First-principles data

1. YScSe2 in P-3m1: r2SCAN density ρ 5.38 g/cm3, energy above the lowest-energy combination of other phases 52 meV per atom, atomization energy per atom 5.17 eV/atom, electronic density of states at the Fermi level N(EF) 0.58 per eV per atom